Compound & Case & Theory & Remark & Result \\
\hline
bare Co(0001) & reaction MoF6 → MoF5* + F*, 0.84 nm² cell, gas at 10 Pa & transition-state theory on optB88-vdW//r²SCAN+rVV10 & r2SCAN+rVV10 missed its lab check on sticking probabilities; other bonds change too; the product can fall back, so it assumes a further step that takes 1 s & log10 of the net turnover frequency in s⁻¹ at 150 °C, neglecting competing reactions 0.7; log10 of the net turnover frequency in s⁻¹ at 250 °C, neglecting competing reactions 0.3; log10 of the net turnover frequency in s⁻¹ at 350 °C, neglecting competing reactions -0.6; log10 of the net turnover frequency in s⁻¹ at 450 °C, neglecting competing reactions -2.2 \\
amorphous Si3N4 with 4.3 NH2 and 4.3 NH per nm² & reaction [C2H3O2]* + Ru(cymene)(chd) → [C2H3O2]Ru(cymene)* + chd (Ru(cymene)(chd) = (1,3-cyclohexadiene)(p-cymene)ruthenium) at a full inhibitor layer of acetic acid (bound by AcOH + NH2* → C2H3O2* + NH3; 4.3 per nm²), less one molecule per cell,, 1.16 nm² cell, gas at 10 Pa & transition-state theory on optB88-vdW//r²SCAN+rVV10 & not checked against measurements; from a constrained structure, not a true saddle; its edge-sharing tetrahedra may be unusually reactive; one patch of a glass that a learned potential made; the slab has a lower form; the true top may be higher; with estimated vibrations & log10 of the net turnover frequency in s⁻¹ at 150 °C, neglecting competing reactions -22.8; log10 of the net turnover frequency in s⁻¹ at 250 °C, neglecting competing reactions -18.5; log10 of the net turnover frequency in s⁻¹ at 350 °C, neglecting competing reactions -15.6 \\
non-crystalline Al2O3 with 7.2 surface OH groups per square nanometer & reaction O-H* + Ru(tmm)(CO)3 → O-Ru(CO)3(tmm·H)* (Ru(tmm)(CO)3 = tricarbonyl(trimethylenemethane)ruthenium) at a full inhibitor layer of ethanol (bound by EtOH + OH* → C2H5O* + H2O; 5.4 per nm²), 1.11 nm² cell, gas at 10 Pa & transition-state theory on ωB97M-V//r²SCAN+rVV10 & not checked against measurements; from a constrained structure, not a true saddle; one patch of a glass that a learned potential made; the final products' energy is unknown; the slab has a lower form; with estimated vibrations & log10 of the net turnover frequency in s⁻¹ at 150 °C, neglecting competing reactions -50.2; log10 of the net turnover frequency in s⁻¹ at 250 °C, neglecting competing reactions -40.9; log10 of the net turnover frequency in s⁻¹ at 350 °C, neglecting competing reactions -34.6 \\
bare (110) face of tungsten & reaction [C2H5O]* + Mo(NtBu)2(NMe2)2 → NMe2* + [C2H5O]Mo(NtBu)2(NMe2) (Mo(NtBu)2(NMe2)2 = bis(tert-butylimido)bis(dimethylamido)molybdenum) at a full inhibitor layer of ethanol (bound by EtOH → C2H5O* + ½ H2; 6.7 per nm²), 1.48 nm² cell, gas at 10 Pa & transition-state theory on r²SCAN+rVV10 & not checked against measurements; a higher saddle may lie on the way; an inhibitor lifts off the surface, over an unknown barrier; from a constrained structure, not a true saddle; the separated products may be too high; with estimated vibrations & log10 of the net turnover frequency in s⁻¹ at 150 °C, neglecting competing reactions -29.5; log10 of the net turnover frequency in s⁻¹ at 250 °C, neglecting competing reactions -25.1; log10 of the net turnover frequency in s⁻¹ at 350 °C, neglecting competing reactions -22.1 \\
non-crystalline SiO2 with 4.1 surface OH groups per square nanometer & reaction [C5H9O2]* + MoCl5 → Cl* + [C5H9O2]MoCl4 at a full inhibitor layer of pivalic acid (bound by tBuCOOH + OH* → C5H9O2* + H2O; 2.8 per nm²), 1.45 nm² cell, gas at 10 Pa & transition-state theory on optB88-vdW//r²SCAN+rVV10 & not checked against measurements; an unconfirmed saddle; one patch of a glass that a learned potential made; the slab has a lower form; with estimated vibrations & log10 of the net turnover frequency in s⁻¹ at 250 °C, neglecting competing reactions -0.2; log10 of the net turnover frequency in s⁻¹ at 400 °C, neglecting competing reactions -0.3; log10 of the net turnover frequency in s⁻¹ at 550 °C, neglecting competing reactions -0.3 \\
bare TiN(100) & reaction butanal → C4H7O* + H* (by C-H scission, with the H going to the surface's N), 1.16 nm² cell, gas at 10 Pa & transition-state theory on rev-vdW-DF2//r²SCAN+rVV10 & this method missed its lab check on sticking probabilities; the path was followed in a higher electronic state; the product can fall back, so it assumes a further step that takes 1 s; with estimated vibrations & log10 of the net turnover frequency in s⁻¹ at 150 °C, neglecting competing reactions -7.2; log10 of the net turnover frequency in s⁻¹ at 250 °C, neglecting competing reactions -8.5; log10 of the net turnover frequency in s⁻¹ at 350 °C, neglecting competing reactions -9.3; log10 of the net turnover frequency in s⁻¹ at 450 °C, neglecting competing reactions -9.9 \\
amorphous HfO2 with 6.7 OH per nm² & reaction O-H* + SiMe(NMe2)3 → O-SiMe(NMe2)2* + HNMe2 (SiMe(NMe2)3 = tris(dimethylamino)(methyl)silane), 1.19 nm² cell, gas at 10 Pa & transition-state theory on HSE06-D3(BJ)//r²SCAN+rVV10 & r2SCAN+rVV10 missed its lab check on sticking probabilities; one patch of a glass that a learned potential made & log10 of the net turnover frequency in s⁻¹ at 150 °C, neglecting competing reactions -3.5; log10 of the net turnover frequency in s⁻¹ at 250 °C, neglecting competing reactions -3.6; log10 of the net turnover frequency in s⁻¹ at 350 °C, neglecting competing reactions -3.7; log10 of the net turnover frequency in s⁻¹ at 450 °C, neglecting competing reactions -3.8 \\
bare (0001) face of ruthenium & reaction [C2H3O2]* + Ru(EtCp)(dmpd) → dmpd* + [C2H3O2]Ru(EtCp)* (Ru(EtCp)(dmpd) = (2,4-dimethylpentadienyl)(ethylcyclopentadienyl)ruthenium) at a full inhibitor layer of acetic acid (bound by AcOH → C2H3O2* + ½ H2; 7.6 per nm²), 1.57 nm² cell, gas at 10 Pa & transition-state theory on optB88-vdW//r²SCAN+rVV10 & not checked against measurements; a surface atom is drawn up, over an unknown barrier; from a constrained structure, not a true saddle; its electronic state is in doubt; the final products' energy is unknown; with estimated vibrations & log10 of the net turnover frequency in s⁻¹ at 150 °C, neglecting competing reactions -88.5; log10 of the net turnover frequency in s⁻¹ at 250 °C, neglecting competing reactions -71.8; log10 of the net turnover frequency in s⁻¹ at 350 °C, neglecting competing reactions -60.4 \\
bare Mo(110) & reaction MoO2Cl2 → MoO2Cl* + Cl* at a full inhibitor layer of 1,3-dimethylimidazol-2-ylidene (bound by IMe → C5H7N2* + ½ H2; 2.6 per nm²), less one molecule per cell,, 1.54 nm² cell, gas at 10 Pa & transition-state theory on r²SCAN+rVV10 & not checked against measurements; a structure isn't fully relaxed; from a constrained structure, not a true saddle; its electronic state is in doubt; the product can fall back, so it assumes a further step that takes 1 s; with estimated vibrations & log10 of the net turnover frequency in s⁻¹ at 250 °C, neglecting competing reactions -6.8; log10 of the net turnover frequency in s⁻¹ at 400 °C, neglecting competing reactions -5.3; log10 of the net turnover frequency in s⁻¹ at 550 °C, neglecting competing reactions -4.3 \\
bare (111) face of copper & reaction [C4H9S]* + RuCp2 → C5H5* + [C4H9S]Ru(C5H5) (RuCp2 = bis(cyclopentadienyl)ruthenium) at a full inhibitor layer of butanethiol (bound by BuSH → C4H9S* + ½ H2; 6.1 per nm²), less one molecule per cell,, 1.48 nm² cell, gas at 10 Pa & transition-state theory on r²SCAN+rVV10 & not checked against measurements; from a constrained structure, not a true saddle; the products lie above the transition state; the top may be a constrained point on the way into the layer; with estimated vibrations & log10 of the net turnover frequency in s⁻¹ at 150 °C, neglecting competing reactions -26.8; log10 of the net turnover frequency in s⁻¹ at 250 °C, neglecting competing reactions -20.5; log10 of the net turnover frequency in s⁻¹ at 350 °C, neglecting competing reactions -16.7 \\
amorphous WO3 with 4.1 × 10¹⁴ OH/cm² (model of W native oxide) & reaction SiMe2(NMe2)2 → SiMe2(NMe2)* + NMe2* (SiMe2(NMe2)2 = bis(dimethylamino)dimethylsilane), 1.46 nm² cell, gas at 10 Pa & transition-state theory on optB88-vdW//r²SCAN+rVV10 & r2SCAN+rVV10 missed its lab check on sticking probabilities; one patch of a glass that a learned potential made; the product can fall back, so it assumes a further step that takes 1 s; with estimated vibrations & log10 of the net turnover frequency in s⁻¹ at 150 °C, neglecting competing reactions 2.7; log10 of the net turnover frequency in s⁻¹ at 250 °C, neglecting competing reactions -0.8; log10 of the net turnover frequency in s⁻¹ at 350 °C, neglecting competing reactions -3.3; log10 of the net turnover frequency in s⁻¹ at 450 °C, neglecting competing reactions -5.2 \\
non-crystalline Ta2O5 with 4.7 surface OH groups per square nanometer & reaction O-H* + RuCpEt(CO)2 → O-RuEt(CO)2* + CpH (RuCpEt(CO)2 = dicarbonyl(cyclopentadienyl)(ethyl)ruthenium), 1.27 nm² cell, gas at 10 Pa & transition-state theory on ωB97M-V//r²SCAN+rVV10 & r2SCAN+rVV10 missed its lab check on sticking probabilities; one patch of a glass that a learned potential made; the slab has a lower form; with estimated vibrations & log10 of the net turnover frequency in s⁻¹ at 150 °C, neglecting competing reactions -11.1; log10 of the net turnover frequency in s⁻¹ at 250 °C, neglecting competing reactions -8.7; log10 of the net turnover frequency in s⁻¹ at 350 °C, neglecting competing reactions -7.2; log10 of the net turnover frequency in s⁻¹ at 450 °C, neglecting competing reactions -6.2 \\